First-principles data

* amorphous InZnO_x (In/Zn = 2/1), Zn atom (with a share of the trapped electrons; neighbours O at 1.96, 1.98 and 2.07 Å; nearest metal In at 2.62 Å; 3.88 Å from the defect) at interstitial H (charge -1; as a hydroxyl; nearest metals Zn at 2.5 Å, In at 2.6 Å, In at 2.6 Å, Zn at 2.7 Å and In at 2.9 Å): r2SCAN ΔSCF (remark: not checked against measurements; a learned potential made the glass; it may ionize in a larger cell; metals trap two of the electrons, and in HSE06 such forms are almost never as stable as charge +1; includes a lasting rearrangement of the glass; without the cell's charged background, about 0.2 eV higher per unit of positive charge) Zn 2p binding energy relative to the average for zinc in the defect-free film -0.16 eV
* amorphous Ga-Zn oxide (Ga:Zn = 1:2), Zn atom (with a share of the trapped electrons; neighbours O at 1.92, 2.02 and 2.26 Å; nearest metal Ga at 2.38 Å; 4.93 Å from the defect) at an O vacancy holding one H (charge -1; as H on metal; the missing O was bonded to 1 Ga and 2 Zn; nearest metals Zn at 1.3 Å, Zn at 2.0 Å, Ga at 2.7 Å, Ga at 3.2 Å and Ga at 3.4 Å): HSE06 ΔSCF on r2SCAN geometries (remark: not checked against measurements; a learned potential made the glass; metals trap two of the electrons, and in HSE06 such forms are almost never as stable as charge +1; without the cell's charged background, about 0.2 eV higher per unit of positive charge) Zn 2p binding energy relative to the average for zinc in the defect-free film -0.32 eV
* amorphous InZnO_x (In/Zn = 1/5), Zn atom (neighbours O at 1.94, 1.96, 1.99 and 2.07 Å; nearest metal Zn at 2.76 Å; 2.83 Å from the defect) at interstitial H (charge +1; as a hydroxyl; nearest metals In at 2.5 Å, Zn at 2.5 Å, Zn at 2.6 Å, Zn at 2.8 Å and Zn at 2.8 Å): r2SCAN ΔSCF (remark: not checked against measurements; a learned potential made the glass; includes a lasting rearrangement of the glass; without the cell's charged background, about 0.2 eV higher per unit of positive charge) Zn 2p binding energy relative to the average for zinc in the defect-free film 0.03 eV
* amorphous In-Ga-Zn oxide (In:Ga:Zn = 1:1:2), Zn atom (neighbours O at 1.85, 1.87 and 1.96 Å; nearest metal Zn at 2.94 Å; 2.37 Å from the defect) at an O vacancy (charge +2; the missing O was bonded to 4 Zn; nearest metals Zn at 1.9 Å, Zn at 2.2 Å, Zn at 2.4 Å, Zn at 2.7 Å and Zn at 2.9 Å): r2SCAN ΔSCF (remark: not checked against measurements; a learned potential made the glass; without the cell's charged background, about 0.2 eV higher per unit of positive charge) Zn 2p binding energy relative to the average for zinc in the defect-free film 0.45 eV
* a-In–Ga–Zn–O with cation ratio In:Ga:Zn = 5:1:6, Zn atom (neighbours O at 1.91, 1.93, 2.09 and 2.12 Å; nearest metal Zn at 2.80 Å), quenched structure 7, no defects: HSE06 ΔSCF on r2SCAN geometries (remark: not checked against measurements; a learned potential made the glass) Zn 2p binding energy relative to the average for zinc in the defect-free film 0.58 eV